r2SCAN+rVV10 predicts that a gain peak (mostly the bend of OH bonded to Si) in the infrared difference spectrum (after less before, reacting groups only, field normal to the surface, 20 cm-1 line width) of the step O-SiMe3* + SiH2(NEt2)2 → O-SiH2(NEt2)* + SiMe3(NEt2) (earlier: SiMe3(NMe2) binds at O-H and loses NMe2 as HNMe2) on α-cristobalite SiO2(101) surface with 4.9 single silanol groups per nm² (1.6 nm² per periodic cell) (remark: not checked against measurements; the product may have lower forms) has an IR intensity increase ΔI per cell, as one line of the same peak height of 48 km/mol.
r2SCAN+rVV10 predicts that a gain peak (mostly the O-H stretch of hydrogen-bonded OH bonded to two Hf; the lower in wavenumber of 2 such) in the infrared difference spectrum (after less before, reacting groups only, field normal to the surface, 20 cm-1 line width) of the step O-H* + Si(nPr)Cl3 → O-Si(nPr)Cl2* + HCl on hydroxylated (-111) face of monoclinic-phase HfO2 with singly coordinated OH at 2.3 nm⁻² and bridging OH at 2.3 nm⁻² (1.3 nm² per periodic cell) (remark: not checked against measurements; the product may have lower forms) has an IR intensity increase ΔI per cell, as one line of the same peak height of 18 km/mol.
r2SCAN+rVV10 predicts that a gain peak (mostly the Ge-H stretch of GeH bonded to B and two Ge) in the infrared difference spectrum (after less before, reacting groups only, field normal to the surface, 20 cm-1 line width) of the step BH3(g) → BH2* + H* (at the two atoms of one dimer (bare Ge and bare Ge)) on pristine Ge(001)(2×1) (2.6 nm² per periodic cell) (remark: not checked against measurements; other bonds also changed, which the equation doesn't show; the product may have lower forms) has an IR intensity increase ΔI per cell, as one line of the same peak height of 14 km/mol.
r2SCAN+rVV10 predicts that a gain peak (mostly the C-C stretch of CH3 bonded to C) in the infrared difference spectrum (after less before, reacting groups only, field normal to the surface, 20 cm-1 line width) of the step Pt(MeCp)Me3 → Pt(MeCp)Me2* + Me* on pristine Ir(111) (1.0 nm² per periodic cell) (remark: not checked against measurements; other bonds also changed, which the equation doesn't show; the product may have lower forms) has an IR intensity increase ΔI per cell, as one line of the same peak height of 6.6 km/mol.